{"formula": "CsLiS2", "sg": "P3m1, #156", "xc": "SevenNet-0+D3(BJ) (machine-learned potential)", "lowest optical phonon at the zone centre (negative if imaginary) [cm⁻¹]": -138.1}